At the r2SCAN with a full core hole level, an O atom (of a hydroxyl; neighbours Ga at 1.86 Å (which has 4 O), Ga at 1.90 Å (4 O); H at 1.033 Å; 1.03 Å from the defect) at interstitial H (charge +1; as a hydroxyl; nearest metals Ga at 2.3 Å, Ga at 2.3 Å, Zn at 2.5 Å, In at 2.9 Å and In at 3.0 Å) in reduced-density amorphous InGaZnO4 (ρ = 5.53 g cm⁻³) (1 eV line broadening, absolute energy scale set by the measured peak of ZnO) (remark: such values missed their lab check; a learned potential made the glass; includes a lasting rearrangement of the glass) shows an O K-edge absorption threshold (taken at a cross-section of 0.25 Mb) of 534.02 eV, an O K-edge XAS centroid (528–548 eV) of 539.74 eV and a position of the only O K-edge absorption peak of 540.3 eV.